Au7Ag6 (R-3m) by PET-OMat-S (machine-learned potential) → elastic constant C11 130.0 GPa, elastic constant C12 98.22 GPa, elastic constant C13 76.68 GPa, elastic constant C33 153.2 GPa, elastic constant C44 -3.69 GPa
Hf1 Sc3 Zn4 (P4/mmm, tetragonal), neutral Sc vacancy (V_{Sc}) (site 1 of 2), 32-atom supercell, elemental reference states by BEEF-vdW (remark: doubtful: it includes the strain energy of another functional's geometry) → formation energy 1.8 eV